DFT results

DFT-r2SCAN run on NbPt7 (C2/m) finished: second-order elastic constant C11 = 366 GPa, second-order elastic constant C12 = 234 GPa, second-order elastic constant C13 = 195 GPa, second-order elastic constant C22 = 362 GPa, second-order elastic constant C23 = 225 GPa, second-order elastic constant C33 = 390 GPa
DFT-r2SCAN run on B1 Cu3 S4 (I4̄2m) finished: second-order elastic constant C11 = 135 GPa, second-order elastic constant C12 = 91.4 GPa, second-order elastic constant C13 = 82.9 GPa, second-order elastic constant C33 = 148 GPa, second-order elastic constant C44 = 48.0 GPa, second-order elastic constant C66 = 58.9 GPa
r²SCAN+rVV10 run on C₄H₅DyN₂O₇S (P2₁/c) finished: second-order elastic constant C11 = 73.4 GPa, second-order elastic constant C12 = 13.3 GPa, second-order elastic constant C13 = 21.1 GPa, second-order elastic constant C22 = 114 GPa, second-order elastic constant C23 = 19.8 GPa, second-order elastic constant C33 = 102 GPa
DFT-r2SCAN run on CrRh4Ir (Cmmm) finished: second-order elastic constant C44 = 199 GPa, second-order elastic constant C55 = 212 GPa, second-order elastic constant C66 = 198 GPa